## NbAs (I41md), free-standing 0.43 nm diameter [110] nanowire, 4 atoms per repeat, as Nb2As2, 300 K, current along the wire
RPBE on rescaled r²SCAN geometries results
remark: not checked against measurements
ballistic conductance (Fermi level shifted by -0.2 eV): 1.48 G₀
ballistic conductance (Fermi level shifted by -0.1 eV): 1.50 G₀
ballistic conductance (Fermi level shifted by +0.1 eV): 2.12 G₀
ballistic conductance (Fermi level shifted by +0.2 eV): 2.05 G₀

## Al (Fm-3m, #225), freestanding [111]-oriented nanowire, 0.45 nm in diameter,, 7 atoms per unit cell, T = 300 K, transport along the wire axis
RPBE on rescaled r²SCAN geometries results
remark: not checked against measurements
ballistic conductance (Fermi level shifted by -0.2 eV): 1.98 G₀
ballistic conductance (Fermi level shifted by -0.1 eV): 2.00 G₀
ballistic conductance (Fermi level shifted by +0.1 eV): 2.03 G₀
ballistic conductance (Fermi level shifted by +0.2 eV): 2.53 G₀

## NbP (I4_1md, #109), freestanding [100]-oriented nanowire, 0.78 nm in diameter,, 10 atoms/cell, cell formula Nb5P5, 300 K, I ∥ wire axis
r²SCAN results
remark: not checked against measurements
ballistic conductance: 3.37 G₀
ballistic conductance per cross-sectional area: 0.544 ×10¹⁵ S/m²
ratio to the bulk's ballistic conductance per area: 9.01
ratio to the bulk's conductivity (at the same constant relaxation time): 7.67

## MoSi2 (I4/mmm, #139), freestanding [001]-oriented nanowire, 1.02 nm in diameter,, 48 atoms/cell, cell formula Mo16Si32, 300 K, I ∥ wire axis
PBEsol on rescaled r²SCAN geometries results
remark: not checked against measurements; the k-mesh may miscount a channel
ballistic conductance: 5.29 G₀
ballistic conductance per cross-sectional area: 0.502 ×10¹⁵ S/m²
ratio to the bulk's ballistic conductance per area: 3.57
ratio to the bulk's conductivity (at the same constant relaxation time): 2.38

## Al3Ti (I4/mmm, #139), freestanding [100]-oriented nanowire, 0.65 nm in diameter,, D022 structure, 8 atoms per repeat, as Al6Ti2, 300 K, current along the wire
RPBE on rescaled r²SCAN geometries results
remark: not checked against measurements
ballistic conductance: 2.47 G₀
ballistic conductance per cross-sectional area: 0.571 ×10¹⁵ S/m²
ratio to the bulk's ballistic conductance per area: 1.06
ratio to the bulk's conductivity (at the same constant relaxation time): 0.674
share of the ballistic conductance in the majority spin channel: 45 %

## Cu (Fm-3m), free-standing 1.27 nm diameter [111] nanowire, 69 atoms per repeat, 300 K, current along the wire
RPBE on rescaled r²SCAN geometries results
remark: not checked against measurements
ballistic conductance (Fermi level shifted by -0.2 eV): 12.3 G₀
ballistic conductance (Fermi level shifted by -0.1 eV): 12.4 G₀
ballistic conductance (Fermi level shifted by +0.1 eV): 11.4 G₀
ballistic conductance (Fermi level shifted by +0.2 eV): 9.57 G₀

## Ag (Fm-3m, #225), freestanding [110]-oriented nanowire, 1.32 nm in diameter,, 23 atoms per unit cell, T = 300 K, transport along the wire axis
PBEsol + non-self-consistent spin-orbit coupling on rescaled r²SCAN geometries results
remark: not checked against measurements
ballistic conductance: 16.0 G₀
ballistic conductance per cross-sectional area: 0.928 ×10¹⁵ S/m²
ratio to the bulk's ballistic conductance per area: 1.00
ratio to the bulk's conductivity (at the same constant relaxation time): 0.878

## Al3Sc (Pm-3m, #221), freestanding [110]-oriented nanowire, 0.78 nm in diameter,, 16 atoms/cell, cell formula Al12Sc4, 300 K, I ∥ wire axis
PBEsol on rescaled r²SCAN geometries results
remark: not checked against measurements; functionals differ widely on its moments; its moments gain little, and may vanish with more k-points
ballistic conductance: 4.38 G₀
ballistic conductance per cross-sectional area: 0.723 ×10¹⁵ S/m²
ratio to the bulk's ballistic conductance per area: 1.25
ratio to the bulk's conductivity (at the same constant relaxation time): 0.550

## Si2Ti (Fddd, #70), freestanding [010]-oriented nanowire, 0.81 nm in diameter,, a < b < c setting, 30 atoms per wire unit cell, composition Ti10Si20, T = 300 K, transport along the wire axis
PBEsol on rescaled r²SCAN geometries results
remark: not checked against measurements; partly reconstructed from the ideal cut; functionals differ widely on its moments; very sensitive to the Fermi level
ballistic conductance (Fermi level shifted by -0.2 eV): 2.35 G₀
ballistic conductance (Fermi level shifted by -0.1 eV): 2.17 G₀
ballistic conductance (Fermi level shifted by +0.1 eV): 2.89 G₀
ballistic conductance (Fermi level shifted by +0.2 eV): 2.74 G₀

## PtSi (Pnma, #62), freestanding [001]-oriented nanowire, 0.44 nm in diameter,, 6 atoms/cell, cell formula Pt3Si3, 300 K, I ∥ wire axis
PBEsol on rescaled r²SCAN geometries results
remark: not checked against measurements; partly reconstructed from the ideal cut
ballistic conductance (Fermi level shifted by -0.2 eV): 0.427 G₀
ballistic conductance (Fermi level shifted by -0.1 eV): 0.0115 G₀
ballistic conductance (Fermi level shifted by +0.1 eV): 0.0066 G₀
ballistic conductance (Fermi level shifted by +0.2 eV): 0.260 G₀

## Pt (Fm-3m), free-standing 0.93 nm diameter [111] nanowire, 31 atoms per repeat, 300 K, current along the wire
PBEsol + non-self-consistent spin-orbit coupling results
remark: not checked against measurements
ballistic conductance: 6.09 G₀
ballistic conductance per cross-sectional area: 0.687 ×10¹⁵ S/m²
ratio to the bulk's ballistic conductance per area: 0.398
ratio to the bulk's conductivity (at the same constant relaxation time): 0.149

## Nb (Im-3m, #229), freestanding [100]-oriented nanowire, 0.65 nm in diameter,, 6 atoms per unit cell, T = 300 K, transport along the wire axis
RPBE on rescaled r²SCAN geometries results
remark: not checked against measurements; functionals differ widely on its moments; its moments gain little, and may vanish with more k-points
ballistic conductance (Fermi level shifted by -0.2 eV): 7.30 G₀
ballistic conductance (Fermi level shifted by -0.1 eV): 7.66 G₀
ballistic conductance (Fermi level shifted by +0.1 eV): 6.31 G₀
ballistic conductance (Fermi level shifted by +0.2 eV): 9.04 G₀

## CoSi2 (Fm-3m), free-standing 0.62 nm diameter [110] nanowire, 9 atoms per repeat, as Co3Si6, 300 K, current along the wire
PBEsol on rescaled r²SCAN geometries results
remark: not checked against measurements; functionals differ widely on its moments; the k-mesh may miscount a channel
ballistic conductance: 2.90 G₀
ballistic conductance per cross-sectional area: 0.752 ×10¹⁵ S/m²
ratio to the bulk's ballistic conductance per area: 0.935
ratio to the bulk's conductivity (at the same constant relaxation time): 0.512
share of the ballistic conductance in the majority spin channel: 43 %

## IrAl (Pm-3m), free-standing 0.49 nm diameter [110] nanowire, 6 atoms per repeat, as Al3Ir3, 300 K, current along the wire
r²SCAN results
remark: not checked against measurements; magnetic here, unlike the bulk, perhaps spuriously; functionals differ widely on its moments; its moments gain little, and may vanish with more k-points; very sensitive to the Fermi level
ballistic conductance (Fermi level shifted by -0.2 eV): 2.57 G₀
ballistic conductance (Fermi level shifted by -0.1 eV): 2.45 G₀
ballistic conductance (Fermi level shifted by +0.1 eV): 1.80 G₀
ballistic conductance (Fermi level shifted by +0.2 eV): 2.80 G₀

## SiTi (Pnma, #62), freestanding [100]-oriented nanowire, 0.59 nm in diameter,, 12 atoms/cell, cell formula Ti6Si6, 300 K, I ∥ wire axis
RPBE on rescaled r²SCAN geometries results
remark: not checked against measurements; partly reconstructed from the ideal cut; gapped, so only thermal carriers conduct and the value is very unsure
ballistic conductance: 0.107 G₀
ballistic conductance per cross-sectional area: 0.0298 ×10¹⁵ S/m²
ratio to the bulk's ballistic conductance per area: 0.122
ratio to the bulk's conductivity (at the same constant relaxation time): 0.0485

## Ta (Im-3m, #229), freestanding [111]-oriented nanowire, 1.73 nm in diameter,, 37 atoms per unit cell, T = 300 K, transport along the wire axis
r²SCAN results
remark: not checked against measurements; magnetic here, unlike the bulk, perhaps spuriously; functionals differ widely on its moments; its moments gain little, and may vanish with more k-points; the k-mesh may miscount a channel
ballistic conductance (Fermi level shifted by -0.2 eV): 21.8 G₀
ballistic conductance (Fermi level shifted by -0.1 eV): 21.6 G₀
ballistic conductance (Fermi level shifted by +0.1 eV): 19.4 G₀
ballistic conductance (Fermi level shifted by +0.2 eV): 19.4 G₀

## RhAl (Pm-3m), free-standing 1.16 nm diameter [100] nanowire, 24 atoms per repeat, as Al12Rh12, 300 K, current along the wire
RPBE on rescaled r²SCAN geometries results
remark: not checked against measurements
ballistic conductance: 10.7 G₀
ballistic conductance per cross-sectional area: 0.757 ×10¹⁵ S/m²
ratio to the bulk's ballistic conductance per area: 1.58
ratio to the bulk's conductivity (at the same constant relaxation time): 1.18

## CoSi (P2_13, #198), freestanding [111]-oriented nanowire, 0.75 nm in diameter,, 32 atoms/cell, cell formula Co16Si16, 300 K, I ∥ wire axis
RPBE on rescaled r²SCAN geometries results
remark: not checked against measurements; partly reconstructed from the ideal cut; a lower magnetic state may have been missed
ballistic conductance (Fermi level shifted by -0.2 eV): 0.963 G₀
ballistic conductance (Fermi level shifted by -0.1 eV): 1.27 G₀
ballistic conductance (Fermi level shifted by +0.1 eV): 1.46 G₀
ballistic conductance (Fermi level shifted by +0.2 eV): 0.999 G₀

## Os (P63/mmc), free-standing 0.96 nm diameter [2-1-10] nanowire, 14 atoms per repeat, 300 K, current along the wire
PBEsol + non-self-consistent spin-orbit coupling on rescaled r²SCAN geometries results
remark: not checked against measurements; functionals differ widely on its moments
ballistic conductance (Fermi level shifted by -0.2 eV): 12.1 G₀
ballistic conductance (Fermi level shifted by -0.1 eV): 13.2 G₀
ballistic conductance (Fermi level shifted by +0.1 eV): 13.2 G₀
ballistic conductance (Fermi level shifted by +0.2 eV): 13.3 G₀

## NTi (Fm-3m, #225), freestanding [110]-oriented nanowire, 1.21 nm in diameter,, 36 atoms/cell, cell formula Ti18N18, 300 K, I ∥ wire axis
PBEsol on rescaled r²SCAN geometries results
remark: not checked against measurements
ballistic conductance (Fermi level shifted by -0.2 eV): 5.88 G₀
ballistic conductance (Fermi level shifted by -0.1 eV): 4.52 G₀
ballistic conductance (Fermi level shifted by +0.1 eV): 6.42 G₀
ballistic conductance (Fermi level shifted by +0.2 eV): 6.43 G₀

## MoP (P-6m2, #187), freestanding [10-10]-oriented nanowire, 0.44 nm in diameter,, 6 atoms/cell, cell formula Mo3P3, 300 K, I ∥ wire axis
RPBE on rescaled r²SCAN geometries results
remark: not checked against measurements; partly reconstructed from the ideal cut
ballistic conductance: 0.996 G₀
ballistic conductance per cross-sectional area: 0.494 ×10¹⁵ S/m²
ratio to the bulk's ballistic conductance per area: 0.827
ratio to the bulk's conductivity (at the same constant relaxation time): 0.440
share of the ballistic conductance in the majority spin channel: 100 %

## AlCo (Pm-3m, #221), freestanding [111]-oriented nanowire, 0.84 nm in diameter,, 24 atoms/cell, cell formula Al12Co12, 300 K, I ∥ wire axis
GGA-PBEsol results
remark: not checked against measurements
ballistic conductance: 7.08 G₀
ballistic conductance per cross-sectional area: 0.993 ×10¹⁵ S/m²
ratio to the bulk's ballistic conductance per area: 2.26
ratio to the bulk's conductivity (at the same constant relaxation time): 1.36
share of the ballistic conductance in the majority spin channel: 51 %

## Mo (Im-3m, #229), freestanding [100]-oriented nanowire, 1.26 nm in diameter,, 25 atoms per unit cell, T = 300 K, transport along the wire axis
RPBE on rescaled r²SCAN geometries results
remark: not checked against measurements
ballistic conductance (Fermi level shifted by -0.2 eV): 22.4 G₀
ballistic conductance (Fermi level shifted by -0.1 eV): 21.7 G₀
ballistic conductance (Fermi level shifted by +0.1 eV): 18.8 G₀
ballistic conductance (Fermi level shifted by +0.2 eV): 17.8 G₀

## NiAl (Pm-3m), free-standing 1.07 nm diameter [111] nanowire, 38 atoms per repeat, as Al19Ni19, 300 K, current along the wire
r²SCAN results
remark: not checked against measurements
ballistic conductance: 10.0 G₀
ballistic conductance per cross-sectional area: 0.866 ×10¹⁵ S/m²
ratio to the bulk's ballistic conductance per area: 0.801
ratio to the bulk's conductivity (at the same constant relaxation time): 0.653